According to HSE06, ordered Mg0.5Zn0.5SiO3 [C2/c] has a theoretical band-gap energy of 6.0 eV. According to r2SCAN, La3Tl [Pm-3m] (remark: the magnetic order is undecided) has a largest local moment of 0.23 Bohr magnetons, a magnetization of 0.09 T, an absolute value of the spin polarization at EF of 17 % and a FM stabilisation energy against the most favourable competing order of 3 meV per magnetic atom.